Relaxed structures from a DFT study of interstitial N at the C core of the basal 90° Shockley partial in SiC (P63mc)

They can include metastable forms and reference structures, such as a clean host or a free molecule. Learned potentials proposed many of the starting structures, and made any amorphous part.

The defect in the dipole's cell (C448NSi448, charge +3, net moment 2 μB), relaxed in r2SCAN:
897
Lattice="19.5304 -20.1947 -1.4829 17.7455 20.1947 1.5496 0 0 12.3107" pbc="T T T"
Si 5.356 -2.236 -0.081
C 19.091 -17.97 -0.028
Si 20.892 -17.343 -0.029
C 20.977 -15.451 -0.008
C 15.684 -15.423 -0.009
Si 17.461 -14.797 -0.004
Si 22.77 -14.824 -0.004
C 17.497 -12.907 0.015
C 22.811 -12.921 0.02
Si 15.737 -12.272 0.017
Si 21.039 -12.285 0.02
Si 26.387 -12.316 0.041
C 10.429 -10.412 0.028
C 15.736 -10.395 0.035
C 21.051 -10.391 0.039
C 26.398 -10.399 0.048
Si 13.965 -9.777 0.036
Si 19.272 -9.76 0.04
Si 24.618 -9.752 0.046
C 8.649 -7.947 0.015
C 29.972 -7.831 0.05
Si 10.424 -7.359 0.041
C 31.808 -5.318 0.03
Si 6.94 -4.848 -0.017
Si 28.178 -4.598 0.036
C 7.043 -2.953 -0.036
C 33.722 -2.811 0
C 28.168 -2.617 0.003
Si 31.956 -2.161 -0.015
C 13.944 -7.9 0.053
C 19.252 -7.863 0.059
C 24.615 -7.834 0.061
Si 15.701 -7.26 0.06
Si 21.024 -7.233 0.063
Si 26.398 -7.189 0.063
C 10.419 -5.507 0.063
C 15.651 -5.376 0.082
C 20.973 -5.339 0.083
C 26.383 -5.263 0.077
Si 12.157 -4.835 0.081
Si 17.399 -4.73 0.086
Si 22.74 -4.699 0.089
C 12.115 -2.951 0.12
C 17.289 -2.836 0.107
C 22.632 -2.8 0.117
Si 10.362 -2.47 0.139
Si 15.495 -2.223 0.115
Si 20.801 -2.191 0.111
Si 26.241 -2.103 0.124
C 15.274 -0.337 0.139
C 20.597 -0.305 0.128
Si 18.781 0.324 0.119
Si 13.455 0.279 0.171
Si 24.052 0.383 0.179
C 10.073 -0.595 0.282
C 25.887 -0.226 0.289
C 8.7 -0.313 0.567
C 29.575 -0.203 1.319
C 2.922 -0.317 1.417
Si 4.747 0.299 1.383
Si 31.407 0.401 1.443
C 4.925 2.184 1.433
Si 6.754 2.777 1.428
Si 18.239 -17.329 1.513
C 23.649 -15.471 1.531
C 18.322 -15.441 1.531
Si 14.834 -14.77 1.533
Si 20.106 -14.809 1.534
Si 7.767 -7.351 1.549
C 7.781 -5.488 1.543
C 4.438 -2.868 1.463
C 30.987 -2.76 1.535
Si 2.706 -2.213 1.462
Si 34.659 -2.189 1.533
Si 29.197 -2.08 1.508
C 34.858 -0.292 1.499
Si 36.671 0.335 1.509
C 31.577 2.279 1.508
Si 33.36 2.89 1.52
Si 28.168 3.033 1.532
C 6.814 4.678 1.488
C 28.18 4.871 1.546
Si 29.95 5.46 1.544
C 8.634 7.214 1.547
C 12.206 9.774 1.548
Si 10.429 10.431 1.541
C 15.798 12.31 1.532
C 21.101 12.288 1.541
Si 17.583 12.931 1.532
Si 22.872 12.891 1.544
Si 12.24 12.967 1.529
C 17.641 14.826 1.513
C 22.914 14.773 1.525
Si 14.095 15.481 1.508
Si 19.431 15.453 1.511
C 19.549 17.352 1.482
Si 17.803 17.995 1.48
C 14.855 -12.892 1.553
C 20.148 -12.913 1.555
C 25.484 -12.947 1.571
Si 13.093 -12.266 1.555
Si 18.382 -12.28 1.557
Si 23.709 -12.295 1.564
C 13.088 -10.404 1.571
C 18.388 -10.393 1.575
C 23.724 -10.391 1.581
Si 11.315 -9.804 1.57
Si 16.615 -9.764 1.577
Si 21.941 -9.756 1.581
Si 27.291 -9.754 1.59
C 11.304 -7.943 1.582
C 16.591 -7.875 1.596
C 21.929 -7.851 1.599
C 27.295 -7.824 1.598
Si 13.058 -7.301 1.596
Si 18.355 -7.244 1.601
Si 23.707 -7.216 1.603
Si 29.079 -7.184 1.588
C 13.025 -5.427 1.621
C 18.3 -5.355 1.621
C 23.668 -5.312 1.622
C 29.091 -5.245 1.576
Si 9.555 -4.935 1.609
Si 14.761 -4.756 1.626
Si 20.058 -4.716 1.626
Si 25.446 -4.658 1.626
Si 30.92 -4.671 1.566
C 19.944 -2.821 1.647
Si 7.863 -2.537 1.576
Si 18.135 -2.203 1.648
N 8.015 -0.791 1.62
C 10.504 2.067 1.619
C 15.945 2.2 1.638
C 21.259 2.229 1.639
C 26.437 2.389 1.635
Si 12.309 2.768 1.629
Si 17.707 2.838 1.631
Si 22.988 2.885 1.639
C 12.236 4.667 1.592
C 17.619 4.725 1.605
C 22.926 4.763 1.608
Si 8.624 5.284 1.55
Si 14.023 5.33 1.596
Si 19.381 5.367 1.603
Si 24.664 5.438 1.596
C 13.992 7.236 1.574
C 19.341 7.258 1.582
C 24.645 7.303 1.58
C 29.954 7.323 1.563
Si 12.204 7.86 1.565
Si 17.558 7.88 1.577
Si 22.868 7.899 1.581
Si 28.181 7.929 1.567
C 17.55 9.771 1.558
C 22.857 9.769 1.567
Si 15.776 10.406 1.551
Si 21.088 10.4 1.56
Si 26.397 10.384 1.572
C 9.575 -3.093 1.666
C 14.663 -2.862 1.654
C 25.362 -2.749 1.66
Si 12.883 -2.274 1.675
Si 23.496 -2.167 1.66
C 12.593 -0.388 1.738
C 17.935 -0.317 1.659
C 23.25 -0.282 1.707
Si 16.119 0.309 1.67
Si 21.429 0.342 1.67
Si 10.749 0.18 1.875
Si 26.603 0.555 1.856
Si 28.853 0.564 2.835
Si 7.283 0.177 2.912
C 7.647 2.06 2.948
Si 20.89 -17.343 3.05
Si 5.294 -2.274 3.018
C 5.502 -0.373 2.953
C 32.205 -0.266 2.993
Si 2.056 0.321 2.971
Si 34.025 0.354 3.034
C 2.228 2.211 2.988
Si 4.04 2.829 2.984
Si 5.923 5.335 3.028
C 14.97 14.841 3.05
Si 16.774 15.463 3.048
C 16.884 17.364 3.023
C 19.09 -17.971 3.05
C 20.976 -15.451 3.069
C 15.684 -15.423 3.068
Si 17.461 -14.797 3.073
Si 22.769 -14.824 3.073
C 17.497 -12.907 3.092
C 22.81 -12.921 3.097
Si 15.737 -12.272 3.095
Si 21.039 -12.285 3.098
Si 26.387 -12.318 3.117
C 10.429 -10.413 3.106
C 15.736 -10.396 3.112
C 21.051 -10.391 3.116
C 26.398 -10.4 3.125
Si 13.965 -9.777 3.114
Si 19.272 -9.76 3.118
Si 24.618 -9.752 3.123
C 8.649 -7.951 3.093
C 13.944 -7.901 3.132
C 19.252 -7.863 3.136
C 24.615 -7.834 3.139
C 29.972 -7.831 3.127
Si 10.423 -7.361 3.123
Si 15.7 -7.259 3.138
Si 21.024 -7.233 3.141
Si 26.398 -7.189 3.14
C 10.416 -5.51 3.148
C 31.808 -5.319 3.107
Si 6.917 -4.891 3.087
Si 28.178 -4.598 3.113
C 6.97 -3.03 3.076
C 33.723 -2.811 3.077
C 28.168 -2.617 3.081
Si 31.956 -2.161 3.063
C 34.194 2.24 3.056
C 29.006 2.395 3.051
Si 9.531 2.664 3.123
Si 30.77 2.956 3.054
C 9.518 4.604 3.103
C 14.937 4.707 3.14
C 20.28 4.738 3.147
C 25.551 4.834 3.136
C 30.81 4.82 3.078
Si 11.316 5.286 3.123
Si 16.711 5.353 3.139
Si 22.031 5.387 3.143
Si 27.302 5.476 3.095
C 11.307 7.211 3.103
C 16.672 7.251 3.118
C 21.998 7.269 3.123
C 27.296 7.33 3.104
Si 9.529 7.859 3.088
Si 14.885 7.87 3.111
Si 20.219 7.885 3.118
Si 25.52 7.918 3.116
C 9.536 9.782 3.079
C 14.882 9.77 3.092
C 20.207 9.768 3.1
C 25.511 9.776 3.111
Si 13.104 10.412 3.085
Si 18.437 10.404 3.094
Si 23.737 10.388 3.104
C 13.125 12.326 3.07
C 18.456 12.301 3.074
C 23.739 12.262 3.089
Si 14.918 12.941 3.068
Si 20.232 12.918 3.076
C 20.287 14.81 3.055
Si 22.068 15.422 3.054
C 15.65 -5.376 3.161
C 20.973 -5.339 3.16
C 26.383 -5.263 3.154
Si 12.144 -4.822 3.164
Si 17.398 -4.729 3.164
Si 22.74 -4.699 3.167
C 12.086 -2.934 3.205
C 17.286 -2.835 3.185
C 22.632 -2.8 3.194
Si 10.321 -2.411 3.242
Si 15.491 -2.221 3.195
Si 20.801 -2.191 3.189
Si 26.241 -2.102 3.202
C 15.263 -0.336 3.216
C 20.597 -0.304 3.205
Si 18.781 0.324 3.196
C 13.245 2.166 3.182
C 18.614 2.215 3.174
C 23.876 2.263 3.184
Si 15.024 2.817 3.171
Si 20.361 2.854 3.172
Si 25.571 2.982 3.172
Si 13.437 0.277 3.263
Si 24.053 0.383 3.257
C 25.886 -0.226 3.367
C 9.881 -0.574 3.503
C 8.267 -0.563 4.235
C 29.574 -0.203 4.396
C 2.881 -0.32 4.52
Si 4.683 0.295 4.496
Si 31.407 0.401 4.521
C 4.912 2.183 4.519
Si 6.753 2.765 4.515
C 17.989 19.891 4.53
Si 18.239 -17.329 4.592
C 23.647 -15.467 4.609
C 18.321 -15.441 4.609
Si 14.834 -14.77 4.611
Si 20.105 -14.809 4.612
C 14.856 -12.892 4.63
C 20.147 -12.912 4.633
C 25.484 -12.945 4.647
Si 13.093 -12.267 4.633
Si 18.382 -12.28 4.635
Si 23.708 -12.294 4.641
C 13.088 -10.404 4.649
Si 11.315 -9.805 4.648
Si 7.767 -7.361 4.632
C 7.78 -5.508 4.625
Si 30.92 -4.671 4.643
C 4.41 -2.885 4.558
C 30.987 -2.76 4.613
Si 7.88 -2.404 4.569
Si 2.688 -2.217 4.551
Si 34.658 -2.189 4.611
Si 29.197 -2.08 4.585
C 34.857 -0.292 4.578
Si 36.669 0.334 4.589
C 31.577 2.279 4.585
Si 33.36 2.889 4.597
Si 28.169 3.033 4.61
C 6.811 4.669 4.561
C 28.18 4.871 4.624
Si 8.622 5.278 4.627
Si 29.95 5.46 4.622
C 8.633 7.211 4.624
C 29.954 7.323 4.641
Si 12.203 7.858 4.641
Si 28.181 7.928 4.645
C 12.206 9.773 4.625
C 17.55 9.77 4.635
C 22.856 9.768 4.644
Si 10.429 10.43 4.617
Si 15.775 10.405 4.628
Si 21.085 10.395 4.638
Si 26.397 10.382 4.649
C 15.797 12.309 4.61
C 21.094 12.28 4.619
Si 17.581 12.93 4.61
Si 22.863 12.878 4.624
Si 12.24 12.967 4.606
C 17.639 14.825 4.59
C 22.893 14.752 4.606
Si 14.095 15.48 4.585
Si 19.429 15.451 4.589
C 19.545 17.35 4.559
Si 17.8 17.994 4.557
C 18.388 -10.393 4.653
C 23.724 -10.39 4.658
Si 16.615 -9.763 4.655
Si 21.941 -9.756 4.659
Si 27.291 -9.753 4.667
C 11.304 -7.945 4.661
C 16.591 -7.875 4.673
C 21.929 -7.851 4.676
C 27.295 -7.824 4.675
Si 13.057 -7.299 4.672
Si 18.355 -7.243 4.678
Si 23.707 -7.215 4.681
Si 29.079 -7.184 4.665
C 13.023 -5.425 4.697
C 18.3 -5.355 4.698
C 23.668 -5.312 4.7
C 29.091 -5.245 4.654
Si 9.542 -4.925 4.689
Si 14.758 -4.754 4.703
Si 20.058 -4.716 4.703
Si 25.447 -4.658 4.703
C 9.554 -3.091 4.749
C 14.658 -2.86 4.731
C 19.944 -2.821 4.724
C 25.362 -2.749 4.738
Si 18.134 -2.203 4.724
Si 23.497 -2.167 4.737
C 17.934 -0.317 4.735
Si 16.116 0.309 4.746
Si 21.43 0.342 4.747
C 10.503 2.077 4.708
C 15.944 2.2 4.714
C 21.259 2.229 4.716
C 26.437 2.389 4.712
Si 12.304 2.766 4.71
Si 17.706 2.838 4.708
Si 22.988 2.885 4.717
C 12.235 4.666 4.67
C 17.618 4.725 4.683
C 22.926 4.763 4.685
Si 14.021 5.329 4.673
Si 19.381 5.367 4.681
Si 24.664 5.438 4.673
C 13.991 7.236 4.652
C 19.341 7.258 4.66
C 24.645 7.303 4.658
Si 17.558 7.879 4.654
Si 22.868 7.898 4.658
Si 12.874 -2.263 4.752
C 12.575 -0.381 4.822
C 23.25 -0.282 4.784
Si 26.603 0.555 4.933
Si 10.697 0.182 4.951
Si 7.466 0.212 5.849
Si 28.853 0.563 5.912
C 5.594 -0.361 5.978
C 7.672 2.107 6.038
C 19.089 -17.969 6.13
Si 20.888 -17.34 6.128
C 15.684 -15.423 6.146
C 20.975 -15.449 6.148
Si 6.928 -4.86 6.145
C 6.999 -2.985 6.106
Si 5.318 -2.258 6.078
Si 31.956 -2.161 6.141
C 32.205 -0.266 6.071
Si 2.04 0.324 6.06
Si 34.025 0.354 6.113
C 2.223 2.214 6.07
C 34.193 2.239 6.134
C 29.006 2.395 6.128
Si 4.036 2.834 6.063
Si 30.77 2.956 6.131
Si 5.922 5.336 6.103
C 13.124 12.326 6.147
Si 14.917 12.941 6.145
C 14.97 14.841 6.128
C 20.278 14.805 6.135
Si 22.056 15.413 6.139
Si 16.773 15.463 6.126
C 16.883 17.364 6.102
Si 17.461 -14.797 6.151
Si 22.767 -14.82 6.15
C 17.497 -12.907 6.17
C 22.809 -12.918 6.175
Si 15.737 -12.272 6.172
Si 21.038 -12.284 6.175
Si 26.386 -12.312 6.192
C 10.43 -10.414 6.184
C 15.736 -10.395 6.19
C 21.05 -10.39 6.194
C 26.398 -10.396 6.201
Si 13.965 -9.777 6.191
Si 19.272 -9.759 6.195
Si 24.617 -9.75 6.201
C 8.65 -7.954 6.174
C 13.944 -7.9 6.208
C 19.252 -7.863 6.214
C 24.615 -7.833 6.216
C 29.972 -7.83 6.204
Si 10.422 -7.359 6.2
Si 15.7 -7.259 6.215
Si 21.024 -7.233 6.218
Si 26.398 -7.189 6.217
C 10.415 -5.509 6.223
C 15.65 -5.375 6.237
C 20.973 -5.339 6.238
C 26.383 -5.263 6.232
C 31.808 -5.318 6.185
Si 12.143 -4.821 6.239
Si 17.398 -4.729 6.241
Si 22.741 -4.699 6.244
Si 28.178 -4.598 6.191
C 33.723 -2.811 6.156
C 28.168 -2.617 6.158
Si 9.54 2.692 6.202
Si 15.025 2.818 6.248
Si 20.361 2.855 6.249
Si 25.571 2.981 6.249
C 9.524 4.622 6.184
C 14.938 4.708 6.217
C 20.281 4.738 6.224
C 25.551 4.834 6.213
C 30.81 4.819 6.156
Si 11.32 5.294 6.2
Si 16.712 5.354 6.216
Si 22.031 5.387 6.221
Si 27.302 5.476 6.173
C 11.309 7.216 6.182
C 16.672 7.251 6.196
C 21.998 7.269 6.2
C 27.296 7.329 6.182
Si 9.529 7.86 6.164
Si 14.885 7.871 6.188
Si 20.219 7.885 6.197
Si 25.52 7.917 6.194
C 9.536 9.783 6.156
C 14.882 9.771 6.169
C 20.206 9.767 6.179
C 25.511 9.775 6.189
Si 13.104 10.412 6.162
Si 18.436 10.402 6.172
Si 23.736 10.385 6.182
C 18.453 12.298 6.153
C 23.737 12.257 6.167
Si 20.228 12.915 6.154
C 12.087 -2.935 6.281
C 17.287 -2.835 6.261
C 22.632 -2.8 6.272
Si 10.324 -2.411 6.312
Si 15.491 -2.22 6.269
Si 20.802 -2.191 6.265
Si 26.241 -2.102 6.28
C 15.265 -0.335 6.292
C 20.598 -0.304 6.282
Si 13.436 0.278 6.332
Si 18.783 0.324 6.271
Si 24.053 0.383 6.335
C 13.249 2.168 6.259
C 18.615 2.215 6.25
C 23.875 2.263 6.262
C 25.887 -0.226 6.444
C 9.894 -0.577 6.593
C 8.313 -0.559 7.248
C 29.574 -0.203 7.474
Si 4.74 0.298 7.538
C 4.428 -2.875 7.627
Si 7.89 -2.391 7.618
Si 2.702 -2.214 7.624
C 2.914 -0.317 7.583
Si 31.406 0.401 7.599
C 4.925 2.189 7.589
Si 6.764 2.783 7.581
C 6.812 4.685 7.639
C 19.537 17.348 7.645
Si 17.795 17.994 7.64
C 17.978 19.891 7.616
Si 18.238 -17.328 7.67
C 23.648 -15.463 7.683
C 18.321 -15.44 7.687
Si 14.834 -14.77 7.688
Si 20.105 -14.808 7.69
C 14.856 -12.892 7.708
C 20.148 -12.911 7.711
C 25.482 -12.932 7.722
Si 13.093 -12.266 7.71
Si 18.382 -12.28 7.713
Si 23.706 -12.289 7.718
C 13.089 -10.404 7.726
C 18.388 -10.393 7.731
C 23.722 -10.386 7.736
Si 11.315 -9.804 7.725
Si 16.615 -9.763 7.732
Si 21.94 -9.754 7.737
Si 27.29 -9.752 7.745
C 11.305 -7.944 7.737
Si 7.766 -7.351 7.705
Si 13.058 -7.299 7.749
Si 29.079 -7.184 7.743
C 7.779 -5.494 7.693
C 29.091 -5.245 7.731
Si 30.92 -4.671 7.721
C 30.987 -2.76 7.691
Si 34.658 -2.189 7.691
Si 29.197 -2.08 7.663
C 34.854 -0.292 7.659
Si 36.666 0.336 7.671
C 31.577 2.279 7.663
Si 33.36 2.89 7.675
Si 28.168 3.033 7.687
C 12.239 4.671 7.748
C 28.18 4.87 7.701
Si 8.623 5.29 7.704
Si 14.024 5.332 7.75
Si 29.95 5.459 7.7
C 8.633 7.219 7.703
C 13.993 7.238 7.729
C 19.341 7.258 7.738
C 24.645 7.302 7.736
C 29.954 7.322 7.718
Si 12.205 7.862 7.718
Si 17.559 7.88 7.732
Si 22.868 7.897 7.737
Si 28.181 7.927 7.722
C 12.206 9.775 7.702
C 17.55 9.771 7.714
C 22.856 9.767 7.723
Si 10.429 10.431 7.694
Si 15.775 10.406 7.706
Si 21.086 10.397 7.716
Si 26.398 10.38 7.729
C 15.796 12.309 7.688
C 21.097 12.283 7.697
Si 17.58 12.93 7.688
Si 22.868 12.884 7.701
Si 12.24 12.967 7.683
C 17.636 14.824 7.67
C 22.903 14.761 7.683
Si 19.425 15.449 7.67
Si 14.095 15.48 7.663
C 16.591 -7.875 7.75
C 21.928 -7.85 7.754
C 27.295 -7.823 7.753
Si 18.355 -7.243 7.755
Si 23.706 -7.215 7.758
C 13.025 -5.425 7.772
C 18.301 -5.355 7.775
C 23.668 -5.312 7.777
Si 9.543 -4.92 7.762
Si 14.76 -4.754 7.779
Si 20.059 -4.716 7.78
Si 25.447 -4.658 7.781
C 9.559 -3.088 7.822
C 14.662 -2.861 7.806
C 19.946 -2.821 7.801
C 25.362 -2.749 7.816
Si 12.881 -2.263 7.824
Si 18.137 -2.203 7.8
Si 23.496 -2.167 7.815
C 17.94 -0.317 7.81
Si 16.126 0.31 7.818
Si 21.429 0.342 7.825
C 10.513 2.085 7.784
C 15.947 2.201 7.791
C 21.259 2.229 7.794
C 26.437 2.389 7.79
Si 12.311 2.771 7.785
Si 17.708 2.839 7.785
Si 22.988 2.885 7.794
C 17.62 4.726 7.76
C 22.926 4.763 7.763
Si 19.381 5.367 7.758
Si 24.664 5.438 7.751
C 12.591 -0.378 7.897
C 23.249 -0.282 7.862
Si 10.722 0.189 8.016
Si 26.603 0.555 8.011
Si 7.486 0.224 8.854
C 5.62 -0.353 9.042
Si 28.852 0.564 8.99
Si 5.332 -2.25 9.147
C 32.203 -0.266 9.15
Si 2.063 0.325 9.129
C 7.677 2.121 9.106
C 2.228 2.216 9.144
Si 4.041 2.837 9.131
C 19.091 -17.969 9.206
Si 20.892 -17.34 9.204
C 15.684 -15.422 9.224
C 20.977 -15.449 9.225
Si 17.461 -14.797 9.229
Si 22.77 -14.821 9.228
C 17.497 -12.906 9.248
Si 15.737 -12.272 9.25
C 8.649 -7.948 9.249
Si 6.933 -4.85 9.216
C 7.012 -2.973 9.177
C 33.722 -2.811 9.234
C 28.168 -2.617 9.236
Si 31.955 -2.161 9.219
Si 34.023 0.354 9.192
C 34.193 2.24 9.213
C 29.006 2.395 9.206
Si 30.77 2.956 9.209
C 30.81 4.819 9.234
Si 5.918 5.356 9.172
Si 9.531 7.866 9.242
C 9.536 9.787 9.234
C 14.882 9.772 9.247
Si 13.105 10.413 9.24
Si 18.436 10.404 9.25
C 13.124 12.327 9.225
C 18.455 12.3 9.23
C 23.739 12.26 9.245
Si 14.918 12.941 9.224
Si 20.231 12.918 9.231
C 14.97 14.841 9.206
C 20.284 14.808 9.212
Si 22.064 15.421 9.213
Si 16.772 15.463 9.205
C 16.882 17.364 9.184
C 22.811 -12.918 9.253
Si 21.039 -12.284 9.253
Si 26.386 -12.312 9.272
C 10.429 -10.413 9.261
C 15.737 -10.396 9.267
C 21.051 -10.39 9.272
C 26.397 -10.397 9.28
Si 13.965 -9.778 9.268
Si 19.272 -9.759 9.273
Si 24.617 -9.75 9.279
C 13.945 -7.901 9.285
C 19.252 -7.863 9.291
C 24.615 -7.833 9.294
C 29.972 -7.83 9.283
Si 10.423 -7.357 9.275
Si 15.701 -7.26 9.292
Si 21.023 -7.232 9.296
Si 26.398 -7.189 9.296
C 10.417 -5.507 9.297
C 15.652 -5.376 9.313
C 20.973 -5.339 9.316
C 26.383 -5.263 9.31
C 31.807 -5.318 9.263
Si 12.147 -4.824 9.314
Si 17.4 -4.729 9.318
Si 22.74 -4.699 9.322
Si 28.178 -4.598 9.269
C 17.291 -2.836 9.338
C 22.632 -2.8 9.35
Si 15.499 -2.221 9.344
Si 20.802 -2.191 9.344
Si 18.782 0.324 9.35
C 13.258 2.17 9.335
C 18.614 2.215 9.329
C 23.875 2.263 9.34
Si 9.549 2.7 9.271
Si 15.031 2.821 9.325
Si 20.361 2.854 9.328
Si 25.57 2.981 9.327
C 9.528 4.629 9.261
C 14.941 4.711 9.295
C 20.281 4.738 9.302
C 25.55 4.834 9.291
Si 11.323 5.299 9.276
Si 16.714 5.355 9.294
Si 22.031 5.387 9.299
Si 27.302 5.476 9.251
C 11.311 7.22 9.259
C 16.673 7.252 9.273
C 21.998 7.269 9.279
C 27.296 7.329 9.26
Si 14.886 7.872 9.266
Si 20.219 7.886 9.275
Si 25.52 7.918 9.272
C 20.207 9.768 9.257
C 25.511 9.775 9.268
Si 23.737 10.388 9.26
C 12.097 -2.937 9.354
Si 10.337 -2.412 9.375
Si 26.241 -2.102 9.357
C 15.285 -0.335 9.363
C 20.597 -0.305 9.36
Si 13.471 0.28 9.393
Si 24.052 0.382 9.412
C 25.886 -0.226 9.522
C 9.911 -0.57 9.648
C 8.355 -0.552 10.245
C 29.572 -0.203 10.552
Si 4.758 0.307 10.606
Si 6.752 2.836 10.631
Si 18.239 -17.328 10.747
C 4.447 -2.863 10.707
Si 7.905 -2.378 10.69
Si 2.714 -2.211 10.701
Si 29.196 -2.08 10.741
C 2.932 -0.313 10.66
C 34.858 -0.292 10.734
Si 36.671 0.336 10.744
Si 31.405 0.401 10.677
C 4.929 2.199 10.66
C 31.577 2.279 10.741
C 6.809 4.716 10.704
C 17.64 14.826 10.747
Si 14.094 15.481 10.742
Si 19.431 15.452 10.746
C 19.549 17.352 10.721
Si 17.803 17.995 10.717
C 17.993 19.892 10.69
C 23.651 -15.468 10.763
C 18.322 -15.44 10.764
Si 14.834 -14.77 10.766
Si 20.106 -14.809 10.767
C 14.855 -12.892 10.786
C 20.148 -12.912 10.788
C 25.485 -12.941 10.805
Si 13.093 -12.266 10.788
Si 18.382 -12.28 10.79
Si 23.708 -12.293 10.798
C 13.089 -10.404 10.804
C 18.388 -10.393 10.808
C 23.723 -10.389 10.814
Si 11.315 -9.804 10.803
Si 16.615 -9.763 10.81
Si 21.941 -9.755 10.815
Si 27.29 -9.753 10.823
C 11.305 -7.944 10.814
C 16.591 -7.875 10.829
C 21.929 -7.851 10.832
C 27.295 -7.824 10.831
Si 7.767 -7.348 10.781
Si 13.06 -7.302 10.825
Si 18.355 -7.244 10.833
Si 23.706 -7.215 10.836
Si 29.079 -7.184 10.821
C 7.782 -5.487 10.769
C 13.029 -5.429 10.847
C 29.09 -5.245 10.809
Si 9.547 -4.921 10.834
Si 30.92 -4.671 10.799
C 30.986 -2.76 10.769
Si 34.659 -2.189 10.767
Si 33.359 2.89 10.753
Si 28.168 3.033 10.765
C 12.243 4.675 10.825
C 17.619 4.726 10.838
C 22.926 4.763 10.841
C 28.18 4.871 10.779
Si 8.626 5.3 10.778
Si 14.027 5.334 10.827
Si 19.381 5.368 10.837
Si 24.664 5.438 10.829
Si 29.95 5.46 10.777
C 8.635 7.224 10.78
C 13.994 7.239 10.807
C 19.341 7.258 10.816
C 24.645 7.303 10.814
C 29.954 7.323 10.796
Si 12.206 7.864 10.796
Si 17.559 7.881 10.81
Si 22.868 7.899 10.814
Si 28.181 7.928 10.8
C 12.206 9.776 10.78
C 17.55 9.772 10.792
C 22.857 9.769 10.801
Si 10.43 10.432 10.773
Si 15.776 10.406 10.784
Si 21.087 10.399 10.793
Si 26.397 10.383 10.805
C 15.798 12.31 10.766
C 21.099 12.286 10.774
Si 17.582 12.931 10.766
Si 22.87 12.889 10.778
Si 12.24 12.968 10.762
C 22.908 14.768 10.759
C 18.301 -5.355 10.854
C 23.668 -5.312 10.855
Si 14.764 -4.757 10.856
Si 20.059 -4.716 10.859
Si 25.446 -4.658 10.859
C 9.57 -3.084 10.89
C 14.671 -2.864 10.882
C 19.945 -2.821 10.88
C 25.362 -2.749 10.894
Si 12.896 -2.271 10.894
Si 18.136 -2.204 10.879
Si 23.496 -2.167 10.893
C 12.644 -0.382 10.948
C 17.938 -0.317 10.891
C 23.249 -0.282 10.94
Si 16.124 0.309 10.899
Si 21.429 0.342 10.903
C 10.526 2.083 10.855
C 15.947 2.201 10.87
C 21.259 2.229 10.872
C 26.437 2.389 10.868
Si 12.321 2.779 10.86
Si 17.708 2.839 10.864
Si 22.988 2.885 10.872
Si 10.83 0.189 11.027
Si 26.602 0.555 11.088
Si 7.484 0.397 11.765
C 5.67 -0.328 12.118
Si 28.853 0.564 12.069
C 32.205 -0.265 12.226
Si 2.062 0.325 12.202
C 2.23 2.215 12.22
C 7.665 2.216 12.157
Si 4.043 2.833 12.211
Si 34.025 0.354 12.268
C 34.194 2.24 12.29
C 29.006 2.395 12.284
Si 9.558 2.718 12.34
Si 30.77 2.957 12.287
C 9.534 4.637 12.335
C 30.809 4.82 12.311
Si 5.923 5.343 12.26
Si 27.302 5.476 12.328
C 11.312 7.221 12.336
C 27.296 7.33 12.337
Si 9.531 7.864 12.321
Si 14.885 7.872 12.344
Si 25.52 7.919 12.349
C 9.536 9.785 12.312
C 14.882 9.771 12.326
C 20.208 9.769 12.335
C 25.511 9.777 12.345
Si 13.104 10.412 12.318
Si 18.437 10.405 12.327
Si 23.737 10.39 12.337
C 13.124 12.327 12.303
C 18.457 12.302 12.308
C 23.74 12.264 12.321
Si 14.918 12.941 12.301
Si 20.234 12.921 12.309
C 14.97 14.841 12.284
C 20.29 14.812 12.289
Si 22.071 15.428 12.289
Si 16.774 15.464 12.282
C 16.884 17.364 12.258
C 13.252 2.167 12.415
C 18.614 2.214 12.407
C 23.875 2.263 12.417
Si 15.029 2.819 12.404
Si 20.361 2.854 12.406
Si 25.571 2.981 12.405
C 14.939 4.709 12.373
C 20.281 4.738 12.38
C 25.551 4.834 12.369
Si 11.326 5.303 12.354
Si 16.713 5.354 12.372
Si 22.031 5.387 12.376
C 16.673 7.251 12.351
C 21.998 7.269 12.356
Si 20.219 7.886 12.352
C 17.993 19.893 13.764
